Within LDA (VWN), Bi2CaLi2Na2 [R-3m] is found to have a calculated smallest direct gap of 0.339 eV.

CdCaPH [P6_3mc] (-2% biaxial strain in the (0001) plane) was studied in PET-OMat-S (machine-learned potential), where its energy relative to the unstrained cell equals 5.175 meV/atom and its mean in-plane stress, positive in tension equals -2.188 GPa.

SrGeN2O8 [C2/m] was studied in SOGGA11, where its mean electron mass equals 0.57 electron masses.

Within DFT-HSE06, Al3Cu3Ag [I4mm] is found to have a density of states within about 0.2 eV of the Fermi level of 0.138 states/eV per atom.

Within DFT-PBEsol, Mg6SnO8 [Fm-3m] (+1.5% biaxial strain in the (001) plane, other dimensions held) is found to have a mean electron mass of 0.33 electron masses.

Fe3Ge [Fm-3m] (+0.5% uniaxial strain along [111]) was studied in DFT-PBEsol, where its calculated band gap equals 0.00 eV.

CrCa2O4 [I4/mmm] was studied in DFT (LDA), where its net moment equals 0.26 μB per atom.

half-Heusler PtTiGe [F-43m] was studied in B3PW91, where its calculated smallest direct gap equals 2.976 eV.